Pt in an interstitial position in zincblende gallium arsenide (neutral, defect concentration 1 × 10²⁰ cm⁻³) was studied in PBEsol (partly with r2SCAN force constants) + T-matrix and Boltzmann transport (remark: the same calculation in r2SCAN missed its lab check; rough, as an atom is too loosely held to be harmonic), where its k<sub>L</sub> (T = 200 K) equals 18.3 W/(m K), its k<sub>L</sub> (T = 400 K) equals 11.8 W/(m K) and its k<sub>L</sub> (T = 600 K) equals 8.80 W/(m K).
Within r2SCAN + T-matrix and Boltzmann transport, La on Al's site in AlSb in F-43m (neutral, La relaxed off the site, like an interstitial beside a vacancy, 1e20 defects/cm³) (remark: this method missed its lab check; rough, as an atom is too loosely held to be harmonic) is found to have a k<sub>L</sub> (T = 200 K) of 17.3 W/(m K), a k<sub>L</sub> (T = 400 K) of 11.4 W/(m K) and a k<sub>L</sub> (T = 600 K) of 8.89 W/(m K).
Within PBEsol (partly with r2SCAN force constants) + T-matrix and Boltzmann transport, a Fe dopant on an In site in indium gallium zinc oxide in R3m (ordered host, defect charge +1, spin moment 4 μ<sub>B</sub> per defect, carrier scattering of phonons omitted, defect density 1E20/cm³, direction-averaged) (remark: the same calculation in r2SCAN missed its lab check on dopants that give free carriers; the defect's scattering is probably a little low; leaves out scattering by the defect's spin or reorientation; the change in the bonds probably reaches beyond the atoms calculated; the real, disordered material conducts heat much less well) is found to have a k<sub>L</sub> (T = 200 K) of 26.6 W/(m K), a k<sub>L</sub> (T = 400 K) of 12.8 W/(m K) and a k<sub>L</sub> (T = 600 K) of 8.63 W/(m K).
Within HSE06 (partly with r2SCAN force constants) + T-matrix and Boltzmann transport, B in an interstitial position in argutite (germanium dioxide) (direction-averaged, q = +3, n<sub>def</sub> = 1e20 cm⁻³, carrier-phonon scattering not included) (remark: the same calculation in r2SCAN missed its lab check on dopants that give free carriers; the defect's scattering is probably a little low) is found to have a k<sub>L</sub> (T = 200 K) of 57.0 W/(m K), a k<sub>L</sub> (T = 400 K) of 28.4 W/(m K) and a k<sub>L</sub> (T = 600 K) of 19.3 W/(m K).
Mn on In's site in zinc-blende InAs in F-43m (charge -1, 5 unpaired electrons, no free-carrier scattering, 1e20 defects/cm³) was studied in r2SCAN + T-matrix and Boltzmann transport (remark: this method missed its lab check on dopants that give free carriers; the defect's scattering is probably a little low; leaves out scattering by the defect's spin or reorientation; the change in the bonds probably reaches beyond the atoms calculated; the host's gap nearly or wholly closes in this functional), where its k<sub>L</sub> (T = 200 K) equals 26.8 W/(m K), its k<sub>L</sub> (T = 400 K) equals 13.5 W/(m K) and its k<sub>L</sub> (T = 600 K) equals 8.66 W/(m K).
A Cr dopant on an Al site in B3 aluminum arsenide (q = -1, S = 4/2, without phonon–carrier scattering, n<sub>def</sub> = 1×10²⁰ cm⁻³) was studied in HSE06 (partly with r2SCAN force constants) + T-matrix and Boltzmann transport (remark: the same calculation in r2SCAN missed its lab check on dopants that give free carriers; the defect's scattering is probably a little low; leaves out scattering by the defect's spin or reorientation; from a small supercell, whose images affect the defect strongly; the force constants are rough), where its k<sub>L</sub> (T = 200 K) equals 28.8 W/(m K), its k<sub>L</sub> (T = 400 K) equals 19.4 W/(m K) and its k<sub>L</sub> (T = 600 K) equals 14.9 W/(m K).
Within r2SCAN + T-matrix and Boltzmann transport, a substitutional Sr atom in diamond-cubic germanium in Fd-3m (q = -2, Sr relaxed into a vacancy–Sr_i-like complex, phonon–electron scattering omitted, n<sub>def</sub> = 1 × 10^20 cm^-3) (remark: this method missed its lab check on dopants that give free carriers; rough, as an atom is too loosely held to be harmonic) is found to have a k<sub>L</sub> (T = 200 K) of 26.8 W/(m K), a k<sub>L</sub> (T = 400 K) of 17.5 W/(m K) and a k<sub>L</sub> (T = 600 K) of 13.4 W/(m K).
Within PBEsol (partly with r2SCAN force constants) + T-matrix and Boltzmann transport, a substitutional Co atom in diamond (carbon) (q = -2, S = 3/2, without phonon–carrier scattering, n<sub>def</sub> = 1×10²⁰ cm⁻³) (remark: the same calculation in r2SCAN missed its lab check on dopants that give free carriers; leaves out scattering by the defect's spin or reorientation; from a small supercell, whose images affect the defect strongly) is found to have a k<sub>L</sub> (T = 200 K) of 990 W/(m K), a k<sub>L</sub> (T = 400 K) of 493 W/(m K) and a k<sub>L</sub> (T = 600 K) of 416 W/(m K).
Within HSE06 (partly with r2SCAN force constants) + T-matrix and Boltzmann transport, Si in an interstitial position in alpha-gallium oxide (direction-averaged, q = +4, n<sub>def</sub> = 1e20 cm⁻³, carrier-phonon scattering not included) (remark: the same calculation in r2SCAN missed its lab check on dopants that give free carriers; the defect's scattering is probably a little low) is found to have a k<sub>L</sub> (T = 200 K) of 15.4 W/(m K), a k<sub>L</sub> (T = 400 K) of 8.34 W/(m K) and a k<sub>L</sub> (T = 600 K) of 5.93 W/(m K).
An Al dopant on a Zn site in zincblende zinc selenide in F-43m (net charge +1 per defect, number density 1 x 10^20/cm^3, scattering by free charge carriers excluded) was studied in PBEsol (partly with r2SCAN force constants) + T-matrix and Boltzmann transport (remark: the same calculation in r2SCAN missed its lab check on dopants that give free carriers; the defect's scattering is probably a little low), where its k<sub>L</sub> (T = 200 K) equals 25.6 W/(m K), its k<sub>L</sub> (T = 400 K) equals 11.9 W/(m K) and its k<sub>L</sub> (T = 600 K) equals 7.39 W/(m K).
A K dopant on a Si site in β-silicon nitride (q = -3, K relaxed off-site to a vacancy–interstitial-like geometry, no electron–phonon scattering, defect density 1e20 cm⁻³, isotropic average) was studied in PBEsol (partly with r2SCAN force constants) + T-matrix and Boltzmann transport (remark: the same calculation in r2SCAN missed its lab check on dopants that give free carriers; the defect's scattering is probably a little low; this method makes the pure crystal's conductivity far too high; rough, as a distortion around the defect is nearly unstable), where its k<sub>L</sub> (T = 200 K) equals 86.9 W/(m K), its k<sub>L</sub> (T = 400 K) equals 51.2 W/(m K) and its k<sub>L</sub> (T = 600 K) equals 38.0 W/(m K).